HSE06 hybrid DFT gives Ga on Al's site next to Ga on Al's site in alpha-Al2O3 (R-3c) (charge -1, spin 1/2, about C1 symmetry, nucleus: O with 3 Al at 1.81 to 1.92 Å and 1 Ga at 2.00 Å, 2.0 Å from the atom with the most spin) (remark: this charge is never the stable one) a ¹⁷O isotropic hyperfine coupling constant of -169 MHz, a ¹⁷O anisotropic hfi parameter (A∥ − a)/2 of -16.0 MHz, a ¹⁷O quadrupolar coupling constant C_Q of 1.88 MHz, a η_EFG of 0.79, an atomic spin population (Voronoi partitioning) of 0.106 electrons and a site-projected net spin of s character (PAW sphere) of 0.018 electrons.
HSE06 hybrid DFT predicts that Si on Zr's site next to Si on Zr's site in monoclinic ZrO2 (P21/c) (charge -1, spin 1/2, about C1 symmetry, nucleus: O with 1 Si at 1.81 Å and 3 Zr at 2.19 to 2.29 Å, 2.21 Å from the atom with the most spin) (remark: this charge is never the stable one) has a ¹⁷O isotropic hyperfine coupling constant of -3.88 MHz, a ¹⁷O anisotropic hfi parameter (A∥ − a)/2 of -2.84 MHz, a ¹⁷O quadrupolar coupling constant C_Q of -2.66 MHz, a η_EFG of 0.22, an atomic spin population (Voronoi partitioning) of 0.061 electrons and a p-orbital spin population in the atom's PAW sphere of 0.001 electrons.
DD-PBE0 on HSE06 geometries predicts that Nb on Hf's site next to interstitial H in monoclinic HfO2 (P21/c) (charge -1, spin 1/2, about C1 symmetry, nucleus: O with 2 Hf at 2.02 to 2.11 Å and 1 Nb at 2.08 Å, 2.08 Å from the atom with the most spin) has a ¹⁷O isotropic hyperfine coupling constant of 3.74 MHz, a ¹⁷O anisotropic hfi parameter (A∥ − a)/2 of -3.96 MHz, a ¹⁷O quadrupolar coupling constant C_Q of -1.22 MHz and an atomic spin population (Voronoi partitioning) of 0.040 electrons.